Calculated properties

r2SCAN+rVV10 run on bilayer of α-In2Se3 (fourfold side down) with its upper layer shifted 1/6 of the cell's long diagonal from AbBcA AbBcA stacking, sites lettered from the bottom, anions in capitals, AbBcA BcCaB is at 1/3 (remark: not checked against measurements; rough, as the gap is nearly or fully closed; a layer's own planes slip at some shifts, so it may keep its form only by symmetry) finished: energy relative to AbBcA BcCaB stacking = 56.22 meV per unit cell, interlayer distance between facing atomic planes = 3.424 Å, potential step (top vacuum minus bottom vacuum) = -2478.0 mV
r2SCAN-D4//ωB97X-D3(BJ) run on the gas-phase dissociative electron attachment e⁻ + SiMe2(OSiMe3) → SiMe2 + OSiMe3⁻ (remark: not checked against measurements) finished: thermochemical threshold at 0 K = 1.90 eV
r2SCAN+rVV10 run on K (single atom) / free-standing 1L h-BN with one V_B, where it lands finished: Bader charge on the K atom = 0.88 e, Hirshfeld-partitioned spin magnetization on K = 0.01 μ_B, net spin magnetization = 2 μ_B, d_min(K–N) = 2.66 Å
DFT-PBEsol run on BaTiO3 perovskite, (110) film at +2% biaxial strain, space group Cm, pseudocubic axes a ≤ b (remark: not checked against measurements) finished: avg. Ti polar shift ∥ a = 0.119 Å, mean polar off-centring of titanium along the b axis = 0.120 Å, average Ti polar off-centering along c = 0.153 Å
transition-state theory on r2SCAN+rVV10 run on bare Mo(110), Mo(CO)6 adsorbed on a full inhibitor layer of isopropanol (bound by iPrOH → C3H7O* + ½ H2; 3.9 per nm²), 1.54 nm² cell, gas at 10 Pa (remark: not checked against measurements; with estimated vibrations) finished: log10 θ_eq of the intact molecule at 250 °C, neglecting reactions = -9.9
CCSD(T)//ωB97X-D3(BJ) run on the gas-phase dissociative electron attachment e⁻ + SiH2(nPr) → SiH(nPr) + H⁻ (remark: not checked against measurements) finished: thermochemical threshold at 0 K = 2.13 eV
rev-vdW-DF2 run on O2 adsorbed on the clean TiN(100) surface, coverage 0.86 per nm², intact (remark: the same calculation in r2SCAN+rVV10 missed its lab check) finished: adsorption energy E_ads (negative = exothermic) = -3.04 eV
ωB97M-V//ωB97X-D3(BJ) run on gas-phase dissociation Cu(NHMe)⁺ → Cu⁺ + NHMe (remark: not checked against measurements) finished: ΔE of dissociation at 0 K = 2.72 eV
r2SCAN+rVV10 run on Co(0001) (clean surface), surface Co atom (bonded to 9 Co, and to 2 C and Ru of the adsorbate; level with the adsorbate-free surface's top heavy atom) beside the adsorbed product of the step Ru(dmbd)(CO)3 → Ru(dmbd)(CO)2* + CO* (dmbd = 2,3-dimethylbutadiene), coverage 1.19 per nm² (remark: the product may have lower forms) finished: minimum bond distance r_min(Co–Co) = 2.38 Å, length of the longest cobalt–cobalt bond = 2.64 Å, minimum Co–C bond distance to the adsorbed species = 2.13 Å, d_max(Co–C) to the adsorbate = 2.33 Å, cobalt–ruthenium bond distance to the adsorbate = 2.47 Å
DFT (r2SCAN) run on a-InGaZnO4 at a low density of 5.53 g/cm³, Ga atom (bonded to 4 O; 2.88 Å from the defect) at an O vacancy (charge 0; the missing O was bonded to 2 In and 1 Ga; nearest metals In at 1.9 Å, In at 2.0 Å, Ga at 2.9 Å, Zn at 3.9 Å and Zn at 4.0 Å) (remark: not checked against measurements; a learned potential made the glass; with the core hole its sign may differ) finished: initial-state Ga 1s binding energy relative to the average for gallium in the defect-free film = 0.21 eV, initial-state contribution to the Ga 1s binding energy shift, referenced to the same atom with no defect present = 0.00 eV
r2SCAN+rVV10 run on cluster of 6 Sb atoms on the bare (0001) surface of α-Al2O3, unreacted with the surface (remark: this method missed its lab check; the flat form isn't level) finished: energy of the heaped or upright form less the flat-lying form = -0.81 eV
DFT (r2SCAN) run on Si substituting for W at the coincidence interface of tetragonal WSi2(110) with Si-terminated 3C-SiC(111), substituting for W 2.8 Å from the interface plane, one antisite atom per 0.71 nm², matched at 4:9 surface cells, rotated by 0.2°, SiC strained by -1.7% and -2.5% (remark: not checked against measurements; an idealized interface, with no sites tried inside the SiC) finished: ΔE_seg from a substitutional site in bulk WSi2 (negative = attractive) = -2.14 eV
r2SCAN with semicore states run on amorphous In-Ga-Zn-O (In:Ga:Zn = 2:1:2), In atom (bonded to 5 O at 2.09 to 2.20 Å), defect-free, quenched sample 3 (remark: such values missed their lab check, which had only other elements; a learned potential made the glass) finished: ¹¹⁵In quadrupolar coupling constant C_Q = 140 MHz
DFT (r2SCAN) run on monoclinic HfO2, Si on the Hf site complexed with the O vacancy, charge +2, on the O site with 3 Hf at 2.04 to 2.14 Å and the O site with 4 Hf at 2.14 to 2.25 Å (remark: such values missed their lab check, which had only other elements; the frozen core may make Hf's shifts 10 to 20% too large) finished: Hf 4f binding energy shift relative to defect-free bulk in the initial-state approximation (single atom 2.3 Å from the defect centre) = 0.58 eV, Hf 4f binding energy shift relative to defect-free bulk in the initial-state approximation (single atom 2.9 Å from the defect centre) = 0.22 eV, Hf 4f binding energy shift relative to defect-free bulk in the initial-state approximation (single atom 3.2 Å from the defect centre) = 0.34 eV, Hf 4f binding energy shift relative to defect-free bulk in the initial-state approximation (single atom 3.4 Å from the defect centre) = 0.71 eV, Hf 4f binding energy shift relative to defect-free bulk in the initial-state approximation (single atom 4.7 Å from the defect centre) = 0.70 eV
LC-ωPBE-D3(BJ)/SMD//B3LYP-D4 run on Ge-Si bond breaking by HF2⁻(aq) in SiGe modeled as a Ge(OH)3-SiH3 cluster, 3 further explicit waters, etchant at 1 mol/L, associative path (remark: this method missed its lab check) finished: relative Gibbs energy of the pre-reactive complex (25 °C, separated reactants as zero) = 17.3 kJ/mol, free energy of the Ge–F bond-forming transition state TS1 relative to the isolated reactants at 25 °C = 48.7 kJ/mol, ΔG(INT1, adduct) at 25 °C relative to separated reactants = 28.4 kJ/mol, ΔG‡(TS2) with respect to the separated reactants for Ge–Si bond scission at 25 °C = 165.2 kJ/mol, relative Gibbs energy ΔG of INT2 (bond cleaved, incoming group bound to the central atom, 25 °C, separated reactants as zero) = 155.5 kJ/mol, Gibbs free energy change at 25 °C from the separated reactants to the third transition state (2 H transfers) = 168.2 kJ/mol
hybrid DFT (HSE06) run on epsilon1-Cu3Ge (Pmmn), with the a axis shorter than b (remark: not checked against measurements) finished: Sharvin conductance per unit area through the (111) plane = 0.795 ×10¹⁵ S/m², mean ballistic G/A, averaged over all planes = 0.788 ×10¹⁵ S/m²